Simulation summary

Sc2Pd2Ag (100) surface in No. 127, 7.3 Å thick film by PBEsol (remark: doubtful) => DOS near EF (about ±0.2 eV) 0.940 states/eV per atom